TiN(111), with a full layer of O in the places of the next N, and H on one O in three, Ti atom (in Cl3Ti; bonded to 3 Cl, and to 3 O of the surface) of the adsorbed product of the step O-H* + TiCl4 → O-TiCl3* + HCl, coverage 1.08 per nm² by r2SCAN+rVV10 (remark: an idealized termination; the product may have lower forms) → shortest Ti–Cl bond 2.22 Å, d_max(Ti–Cl) 2.32 Å, length of the shortest bond from titanium to surface oxygen 2.09 Å, longest adsorbate–surface Ti–O bond 2.16 Å, perpendicular height above the outermost heavy atom of the adsorbate-free substrate 1.4 Å